Simulation summary

| crystal | system | functional | remark | result |
|---|---|---|---|---|
| β-Si<sub>3</sub>N<sub>4</sub>(0001) with a mixed termination of 6.0 NH<sub>2</sub> nm⁻² and 6.0 NH nm⁻² | etch step (*N)2(*NH)GeF + HF(g) + H2O(g) → (*N)2GeF2···*NH2 + H2O(g) (HF adding across the Ge-N back bond (to *NH), with H2O as the proton's relay; Ge in place of the reacting Si atom), 1.50 nm² surface cell | r2SCAN+rVV10 | - | highest occupied level of the slab (after the step, with any gaseous product gone, relative to vacuum) -4.62 eV; lowest unoccupied level of the slab (after the step, with any gaseous product gone, relative to vacuum) -0.75 eV; change in the cell's outward dipole (after the step, with any gaseous product gone, from the surface before the step) -0.10 e Å |
| H-terminated Si(100)-(2×1), one H per dimer atom, with 3.4 HF per nm² adsorbed | 1.18 nm² surface cell | HSE06//r2SCAN+rVV10 | a rebuilt layer, which a real surface needn't reach; r2SCAN+rVV10 missed its lab check on level shifts | highest occupied level of the slab (relative to vacuum) -6.15 eV; lowest unoccupied level of the slab (relative to vacuum) -4.12 eV |
| amorphous SiO<sub>2</sub> surface with 4.1 OH groups per square nanometer | reaction O-H* + SiH2Me2 → O-SiHMe2* + H2 (first ligand exchange), 1.45 nm² supercell | r2SCAN+rVV10 | one patch of a glass that a learned potential made | highest occupied level of the slab (before the step, relative to vacuum) -8.14 eV; lowest unoccupied level of the slab (before the step, relative to vacuum) -1.94 eV; change in the cell's outward dipole (at the transition state, from the surface before the step) 0.08 e Å |
| hydroxylated monoclinic HfO<sub>2</sub> (001) surface with 7.6 bridging OH/nm², after uptake of 1.9 HF/nm² | 1.05 nm² surface cell | HSE06//r2SCAN+rVV10 | - | highest occupied level of the slab (relative to vacuum) -7.64 eV; lowest unoccupied level of the slab (relative to vacuum) -1.73 eV |